When the reaction Si-H + HCl → Si-Cl + H2 of one molecule with one Si-H bond in hydrogenated amorphous silicon carbonitride (SiCN:H) with 39% H (modelled as Si36N22C28H54) (at one 1.49 Å bond picked as typical, with the attacked Si bonded to 1 H, 2 N and 1 C, and the leaving H to 1 Si) is calculated with rev-vdW-DF2 on r2SCAN+rVV10 geometries (remark: not checked against measurements; the glass is a bond-switching model), the pre-reactive complex energy relative to the separated reactants (free molecule and empty glass) is -0.26 eV.
We ran r2SCAN on r2SCAN+rVV10 geometries on a Si atom (bonded to 2 H, and to O of the surface) of intact adsorbed SiH2 on OH-terminated amorphous SiO2 (4.1 OH nm⁻²) (adsorbate coverage of 0.69 per nm²) (remark: one small patch, and a learned potential made the glass; the surface is metastable, as it has a lower form; at best metastable, as a reacted form is lower) and found that its atoms-in-molecules (AIM) charge on Si in the ground state is 1.45 e, its Bader charge on Si in the core-hole state, including the charge of the hole is 1.24 e and its Bader electrons gained by the adsorbate upon core-hole creation (overestimates the charge transfer) is 0.31.
When one Pd atom on free-standing monolayer 1H-MoS2 with one Mo vacancy is calculated with rev-vdW-DF2 on r2SCAN+rVV10 geometries (remark: not checked against measurements; leaving the opening costs more), the cross-layer diffusion barrier from the global-minimum site is 0.41 eV.
When the Li–Ar pair (neutral atoms, isolated) (spin treatment: unrestricted, state: lowest found) is calculated with scalar-relativistic r2SCAN, the S² expectation value at an internuclear distance of 3.25 Å is 0.75.
When a Ga atom (neighbours O at 1.90, 1.92, 1.95, 1.96 and 2.09 Å; nearest metal Ga at 2.80 Å; 2.12 Å from the defect) at an O vacancy (charge +1; the missing O was bonded to 3 Ga and 1 Zn; nearest metals Ga at 1.7 Å, Ga at 2.1 Å, Ga at 2.1 Å, Zn at 2.7 Å and Ga at 3.5 Å) in amorphous Ga-Zn oxide (Ga:Zn = 5:1) is calculated with LAK on r2SCAN geometries (remark: not checked against measurements; a learned potential made the glass; the isotropic part lacks core polarization; this form is never the stable one in HSE06), the isotropic hyperfine coupling a_iso of gallium-69 is 25.3 MHz, the ⁶⁹Ga principal HFCC (smallest in magnitude) is 17.6 MHz, the principal ⁶⁹Ga hyperfine coupling constant of intermediate magnitude is 18.8 MHz and the largest-magnitude principal component of the gallium-69 hyperfine interaction is 39.4 MHz.
When polar o-ZrO2 co-doped on the cation sublattice with Si (6.25%) and Ce (6.25%) (unstressed, one Zr28Si2Ce2O64 special quasi-random structure, single-domain, long axis labelled 1, positive 3 along the polarization relative to the fluorite parent phase) is calculated with LDA (remark: not checked against measurements), the C44 is 75 GPa, the C55 is 73 GPa and the C66 is 105 GPa.
When the aqueous cleavage of the Si-O bond of SiH-O at a corner of the cage Si4O6, whose other corners bear H (a cluster model of hydrogen silsesquioxane) by acid hydrolysis with H3O⁺ (3 additional explicit water molecules, 1 M etchant, associative mechanism) is calculated with ωB97M-V/SMD//B3LYP-D4 (remark: this method missed its lab check; the change with temperature is unreliable; probably too high, as the hydronium must stay beside the bond), the overall free-energy barrier ΔG‡ (80 °C, largest climb from the reactants or any earlier minimum) is 73.4 kJ mol⁻¹, the log10 of the Eyring rate constant per bond (s⁻¹) at 80 °C and 1 M etchant is 2.0, the overall free-energy barrier ΔG‡ (160 °C, largest climb from the reactants or any earlier minimum) is 89.0 kJ mol⁻¹ and the log10 of the Eyring rate constant per bond (s⁻¹) at 160 °C and 1 M etchant is 2.2.
When Mo5Si3 (pentamolybdenum trisilicide) (I4/mcm) (0.2 at.% Si-rich) is calculated with RPBE + dilute-defect thermodynamics (remark: the same calculation in r2SCAN missed its lab check on diffusion in compounds; a lower path may exist), the effective Ea of diffusion by the Mo vacancy mechanism at 300 °C, basal plane, sum of formation and migration energies is 4.69 eV, the effective Ea of diffusion by the Si vacancy mechanism at 300 °C, basal plane, sum of formation and migration energies is 7.66 eV, the Q_eff ⊥ c (300 °C, Mo antisite-vacancy pair, formation + migration) is 8.72 eV, the Q_eff ⊥ c (300 °C, Si antisite-vacancy pair, formation + migration) is 4.42 eV and the effective activation energy for divacancy-mediated diffusion in the basal plane at 300 °C (formation + migration) is 5.52 eV.
We ran transition-state theory on RPBE//r2SCAN+rVV10 on the reaction C2H4(g) → C2H4* (addition to dangling bonds; one C atom bonds to each site) at neighbouring atoms of two dimers in one row (bare Si and bare Si) on unpassivated, adsorbate-free Si(001) surface, 2×1 (surface supercell of 2.36 nm²) (remark: r2SCAN+rVV10 missed its lab check on barriers; a state with two lone dangling bonds may have a lower, spin-polarized form) and found that its log10 r (r in s⁻¹ per free site), from the gas phase at 1 Torr and 600 °C is 1.8, its log10 r (r in s⁻¹ per free site), from the gas phase at 1 Torr and 800 °C is 1.9 and its log10 r (r in s⁻¹ per free site), from the gas phase at 1 Torr and 1000 °C is 2.0.
We ran r2SCAN+rVV10 on rescaled rev-vdW-DF2 geometries on Cl in place of one Ti atom 4.2 Å below the Si-terminated C49-TiSi2(021) surface (axes a < c < b, Cl relaxes off the site) (remark: the same calculation in rev-vdW-DF2 missed its lab check on pure metals; the real surface would probably be partly covered by its own adatoms) and found that its Cl-for-Ti substitutional energy with μ(Cl) = E(HCl, gas) − ½E(H2, gas) and μ(Ti) = E(solid Ti) per atom is 6.76 eV.
We ran LAK on r2SCAN geometries on an O atom (bonded to 1 In, 1 Ga and 1 Zn; 2.80 Å from the defect) at an O vacancy holding two H (charge +2; as one H on metal and a hydroxyl; the missing O was bonded to 2 In and 2 Zn; nearest metals Zn at 1.8 Å, In at 2.1 Å, In at 2.4 Å, Zn at 3.0 Å and Ga at 3.4 Å) in amorphous oxide with a metal composition of In:Ga:Zn = 1:1:2 (remark: such values missed their lab check; a learned potential made the glass) and found that its electric quadrupole coupling constant C_Q of the O-17 nucleus is 4.10 MHz.
When Co migration by the interstitial mechanism in HfO2 (Pca21) (path: the lowest for long-range travel along one line, charge +3) is calculated with PBEsol (remark: a change of spin could lower the barrier; not checked against measurements), the migration energy is 2.98 eV and the migration volume ΔVm = ∂Em/∂P is -1.0 Å3.
When an interstitial nitrogen atom (N_i) in bixbyite indium(III) oxide (charge +3, C2 symmetry, local vibrational mode: the highest of 3) is calculated with r2SCAN, the mode kinetic energy fraction on the defect N is 0.54, the mode kinetic energy fraction on O at 1.27 Å from the defect N atom (higher value of 2 such neighbors) is 0.23, the fraction of the mode's kinetic energy on an O atom 1.27 Å from the defect's N (smaller fraction of 2 such atoms) is 0.23 and the angle of the mode eigenvector to a ⟨100⟩ axis at the defect's nitrogen atom is 0 °.
When gaseous InF2 (name: indium difluoride) is calculated with B2GP-PLYP-D3(BJ)//ωB97X-D3(BJ) (remark: not checked against measurements), the vertical ionization potential is 10.13 eV, the adiabatic IP is 9.05 eV, the EA_v is 2.78 eV, the electron affinity (adiabatic) is 3.21 eV and the vertical electron detachment energy of the anion is 3.56 eV.
We ran ωB97M-V//ωB97X-D3(BJ) on the gas-phase dissociative ionization e⁻ + AsEt3 → AsEt2⁺ + C2H5 + 2 e⁻ (remark: not checked against measurements) and found that its 0 K thermochemical limit for the reaction is 9.98 eV.
When Ge-Ge bond cleavage in GeHF2-GeH3 (a cluster model of germanium) by HF2⁻ in aqueous solution (3 additional explicit water molecules, 1 M etchant, associative mechanism) is calculated with PBE0-D3(BJ)/SMD//B3LYP-D4 (remark: this method missed its lab check), the relative free energy of the product complex (PC) at 25 °C, with the sum of the isolated reactants set to zero is 12.4 kJ mol⁻¹.
We ran HSE06 on iridium incorporated on the indium sublattice (IrIn) in zinc blende indium phosphide (F-43m) (spin magnetic moments of 2 and 3 μB in charge states 0 and -1, respectively) (remark: the spin is unsure; such values missed their lab check) and found that its relaxation energy in charge state 0, from the equilibrium geometry of charge state -1 is 0.17 eV, its SHR in charge state 0, from the geometry of charge state -1 is 11, its effective phonon frequency ħΩ for charge state 0 in the 0/-1 configuration coordinate diagram is 14 meV, its relaxation energy in charge state -1, from the equilibrium geometry of charge state 0 is 0.17 eV, its SHR in charge state -1, from the geometry of charge state 0 is 11 and its effective phonon frequency ħΩ for charge state -1 in the 0/-1 configuration coordinate diagram is 14 meV.
When an ordered monolayer of the thiol C12H26S (R-SH → RS* + H*, R = dodecyl, H* on a surface anion) on bare wurtzite ZnO(10-10) (surface density 4.47 molecules per nm², 3 in each cell) is calculated with r2SCAN+rVV10 on rev-vdW-DF2 geometries (remark: this kind of calculation missed its lab check; such changes were mostly too negative), the work function shift ΔΦ on coating (vacuum-level step, excluding band bending) is -0.81 eV.
When the reaction Ru(PhEt)* + O* → Ru(cyclo[C(CHCH3)CHCHCHCHCH])* + OH* on Ru(10-11) (PhEt: ethylbenzene) is calculated with harmonic transition-state theory on RPBE//rev-vdW-DF2 (remark: the barrier may be too low, as DFT didn't follow the whole path), the log10 of the site-normalized forward rate constant in s⁻¹ at unit coverages, 200 °C is 0.7, the log10 of the site-normalized forward rate constant in s⁻¹ at unit coverages, 300 °C is 2.8, the log10 of the site-normalized forward rate constant in s⁻¹ at unit coverages, 400 °C is 4.4 and the base-10 logarithm of the per-site reverse rate constant in s⁻¹ at 300 °C and unit coverages is 7.6.
When Ru_i in amorphous La2Si2O7 (charge state +4, averaged over the lowest-energy site in each cell) is calculated with r2SCAN (remark: a learned potential made the glass), the atoms-in-molecules (AIM) charge on Ru is 1.78 e and the spin moment of the whole cell (N↑ − N↓) is 2 μB.
When gaseous TaF2Cl3 is calculated with PBE0-D3(BJ), the central-atom-to-ligand Ta-F distance is 1.872 Å, the central-atom-to-ligand Ta-Cl distance is 2.264 Å, the q_IAO of the central Ta is 1.66 e and the q(Ta) of the central atom from Bader analysis is 2.85 e.
When the initially bare amorphous InGaZnO4 surface after substitution of 2 Cl for each of 3.4 O atoms per nm² (cell area 1.16 nm²) is calculated with r2SCAN+rVV10 (remark: a rebuilt layer, which a real surface needn't reach; one patch of a glass that a learned potential made), the mean net atomic charge (Bader) before modification, surface Ga that gains 1 added Cl neighbors is 1.90 e, the average Bader charge on surface Ga atoms with 1 added Cl, after surface modification is 1.86 e, the mean Ga–O back-bond length before modification, for back bonds that stay intact, surface Ga bonded to 1 of the added Cl is 1.884 Å and the average backbond length to O after the modification for surface Ga bound to 1 of the added Cl (intact backbonds only) is 1.851 Å.
We ran B3LYP-D4/C-PCM on the third intermediate in the aqueous cleavage of the Si-N bond of Si(NH2)2F-NHSiH3 (a cluster model of silicon nitride) by water (4 further explicit waters, in pure water, associative path; at this point: adduct) and found that its length of the Si–N bond to the leaving group is 1.734 Å, its internuclear separation R(Si–O) of the new bond is 1.694 Å and its entering group–reaction centre–leaving group bond angle is 119 °.
We ran r2SCAN+rVV10 on single Li atom on freestanding pristine monolayer 1H-MoS2 (transition-state structure for through-plane migration across the sheet) and found that its structural deformation energy of the sheet is 2.78 eV.